Computed values

At the transition-state theory on HSE06-D3(BJ)//r2SCAN+rVV10 level, the reaction C6H6N* + H2O → aniline + OH* at a full inhibitor layer of aniline (bound by aniline + OH* → C6H6N* + H2O; 4.2 per nm²) on amorphous HfO<sub>2</sub> with 6.7 OH/nm² (1.19 nm² cell, gas at 10 Pa) (remark: r2SCAN+rVV10 missed its lab check on layers' densities and losses; a higher saddle may lie on the way; one patch of a glass that a learned potential made) shows a k<sub>B</sub> T² d ln k/dT for the reaction from the adsorbed state at 250 °C of 0.72 eV, a log10 of the surface reaction rate constant relative to the adsorbed state, k in s⁻¹, T = 250 °C of 5.5, a decadic logarithm of the reverse reaction rate constant, k in s⁻¹, at 250 °C of 8.8 and a log10 γ (γ = reaction probability per collision) at 250 °C of -2.9.